Computed values

crystal & symmetry & case & functional & remark & result \\
\hline
theta-Al2O3 & C2/m, no. 12 & silicon–silicon complex (Si_Al–Si_Al), charge +1, spin 1/2, on the Al site with 4 O at a mean 1.77 Å and the Al site with 4 O at a mean 1.77 Å, about Cs symmetry, nucleus: O with 1 Si at 1.67 Å and 2 Al at 1.92 Å, 1.67 Å from the atom with the most spin, mean of 2 alike & HSE06 hybrid DFT & this charge is never the stable one & ¹⁷O isotropic hyperfine coupling constant -70.4 MHz; ¹⁷O anisotropic HFCC A_aniso (A∥ = A_iso + 2A_aniso) -7.24 MHz; Voronoi spin population of the atom 0.057 electrons; l = 0 projected spin population in the atom's PAW sphere 0.008 electrons; local p-channel spin population (PAW-sphere projection) 0.031 electrons \\
o-HfO2 & Pca21, no. 29 & titanium–oxygen complex (Ti_Hf–O_i), charge +1, spin 1/2, about C1 symmetry, nucleus: O with 1 Ti at 2.04 Å and 2 Hf at 2.04 to 2.17 Å, 2.43 Å from the atom with the most spin & DD-PBE0 on HSE06 geometries & this charge is never the stable one; the electron may be partly the host's own & ¹⁷O isotropic hyperfine coupling constant -2.59 MHz; ¹⁷O anisotropic HFCC A_aniso (A∥ = A_iso + 2A_aniso) -5.20 MHz; Voronoi spin population of the atom 0.028 electrons \\
monoclinic ZrO2 & P21/c & C on O's site next to Cl on O's site, charge 0, spin 1/2, on the O site with 4 Zr at a mean 2.21 Å and the O site with 3 Zr at a mean 2.09 Å, about C1 symmetry, nucleus: O with 4 Zr at 2.14 to 2.36 Å, 2.76 Å from the atom with the most spin & r²SCAN on HSE06 geometries & this charge is never the stable one; in a test radical the isotropic part was over 25% off the all-electron value & ¹⁷O isotropic hyperfine coupling constant -5.74 MHz; ¹⁷O anisotropic HFCC A_aniso (A∥ = A_iso + 2A_aniso) -2.85 MHz \\
HfZrO4 & Pc & S on O's site, polar orthorhombic phase, Hf and Zr in alternate (001) planes, charge +3, spin 1/2, on the O site with 2 Hf and 1 Zr at a mean 2.11 Å, about C1 symmetry, nucleus: O with 1 S at 2.06 Å, 2 Hf at 2.21 to 2.35 Å and 2 Zr at 2.30 to 2.37 Å, 2.06 Å from the atom with the most spin & HSE06 hybrid DFT & this charge is never the stable one & ¹⁷O isotropic hyperfine coupling constant -91.4 MHz; ¹⁷O anisotropic HFCC A_aniso (A∥ = A_iso + 2A_aniso) -49.6 MHz; ¹⁷O quadrupolar coupling constant CQ -5.54 MHz; EFG asymmetry parameter η 0.22; Voronoi spin population of the atom 0.299 electrons; l = 0 projected spin population in the atom's PAW sphere 0.012 electrons \\
hexagonal La2O3 & P-3m1, no. 164 & germanium atom occupying a lanthanum lattice site (Ge_La), charge -2, spin 1/2, about C1 symmetry, nucleus: O with 1 Ge at 1.98 Å and 5 La at 2.61 to 2.97 Å, 1.98 Å from the atom with the most spin & r²SCAN on HSE06 geometries & this charge is never the stable one; in a test radical the isotropic part was over 25% off the all-electron value & ¹⁷O isotropic hyperfine coupling constant -11.1 MHz; ¹⁷O anisotropic HFCC A_aniso (A∥ = A_iso + 2A_aniso) -6.90 MHz \\
MgO & Fm-3m & F on O's site next to a vacancy of Mg, charge +2, spin 3/2, about C2v symmetry, nucleus: O with 6 Mg at 2.08 to 2.14 Å, 2.93 Å from the atom with the most spin, mean of 4 alike & HSE06 hybrid DFT & HSE06, which gave the structure, may spread the hole too far & ¹⁷O isotropic hyperfine coupling constant -0.75 MHz; ¹⁷O anisotropic HFCC A_aniso (A∥ = A_iso + 2A_aniso) -1.85 MHz; ¹⁷O quadrupolar coupling constant CQ -0.73 MHz; EFG asymmetry parameter η 0.53; Voronoi spin population of the atom 0.031 electrons; l = 0 projected spin population in the atom's PAW sphere 0.001 electrons \\
monoclinic Ga2O3 & - & gold atom occupying a gallium lattice site (Au_Ga), charge +1, spin 1/2, on the Ga site with 6 O at a mean 2.00 Å, about C1 symmetry, nucleus: O with 3 Ga at 1.92 to 2.15 Å and 1 Au at 2.03 Å, 2.03 Å from the atom with the most spin & HSE06 hybrid DFT & - & ¹⁷O isotropic hyperfine coupling constant -12.9 MHz; ¹⁷O anisotropic HFCC A_aniso (A∥ = A_iso + 2A_aniso) -5.54 MHz; ¹⁷O quadrupolar coupling constant CQ -5.87 MHz; EFG asymmetry parameter η 0.43; Voronoi spin population of the atom 0.028 electrons; l = 0 projected spin population in the atom's PAW sphere 0.002 electrons \\
alpha-quartz O2Si & - & arsenic–tin complex (As_Si–Sn_Si), charge 0, spin 1/2, about C1 symmetry, nucleus: O with 1 Si at 1.63 Å and 1 As at 1.75 Å, 1.75 Å from the atom with the most spin & PBEsol on HSE06 geometries & this charge is never the stable one & ¹⁷O isotropic hyperfine coupling constant -40.2 MHz; ¹⁷O anisotropic HFCC A_aniso (A∥ = A_iso + 2A_aniso) -9.95 MHz; ¹⁷O quadrupolar coupling constant CQ -7.00 MHz; Voronoi spin population of the atom 0.059 electrons \\
rutile GeO2 & P42/mnm, no. 136 & arsenic atom occupying a germanium lattice site (As_Ge), charge 0, spin 1/2, about D2h symmetry, nucleus: O with 3 Ge at 1.87 to 1.91 Å, 4.42 Å from the atom with the most spin, mean of 8 alike & HSE06 hybrid DFT & this charge is never the stable one & ¹⁷O isotropic hyperfine coupling constant -7.57 MHz; ¹⁷O anisotropic HFCC A_aniso (A∥ = A_iso + 2A_aniso) -0.84 MHz; ¹⁷O quadrupolar coupling constant CQ 8.03 MHz; EFG asymmetry parameter η 0.09; Voronoi spin population of the atom 0.005 electrons; l = 0 projected spin population in the atom's PAW sphere 0.001 electrons \\
rutile TiO2 & P42/mnm & Al on Ti's site next to interstitial H, charge +1, spin 1/2, about C1 symmetry, nucleus: O with 3 Ti at 1.90 to 2.12 Å, 2.73 Å from the atom with the most spin & PBEsol on HSE06 geometries & - & ¹⁷O isotropic hyperfine coupling constant -3.75 MHz; ¹⁷O anisotropic HFCC A_aniso (A∥ = A_iso + 2A_aniso) -6.10 MHz; Voronoi spin population of the atom 0.038 electrons \\
cubic Y2O3 & Ia-3 & Ca on Y's site next to F on O's site, charge +1, spin 1/2, on the Y site with 6 O at a mean 2.28 Å, about C1 symmetry, nucleus: O with 4 Y at 2.26 to 2.34 Å, 2.86 Å from the atom with the most spin & DD-PBE0 on HSE06 geometries & - & ¹⁷O isotropic hyperfine coupling constant -6.84 MHz; ¹⁷O anisotropic HFCC A_aniso (A∥ = A_iso + 2A_aniso) -9.15 MHz; ¹⁷O quadrupolar coupling constant CQ -1.39 MHz; Voronoi spin population of the atom 0.052 electrons \\
ZrSiO4 & I41/amd & vacancy of O next to a vacancy of Si, charge -3, spin 1/2, about Cs symmetry, nucleus: O with 1 Si at 1.60 Å and 2 Zr at 2.12 to 2.26 Å, 5.82 Å from the atom with the most spin & HSE06 hybrid DFT & - & ¹⁷O isotropic hyperfine coupling constant -8.98 MHz; ¹⁷O anisotropic HFCC A_aniso (A∥ = A_iso + 2A_aniso) -0.80 MHz; ¹⁷O quadrupolar coupling constant CQ -2.70 MHz; EFG asymmetry parameter η 0.44; Voronoi spin population of the atom 0.006 electrons; l = 0 projected spin population in the atom's PAW sphere 0.001 electrons \\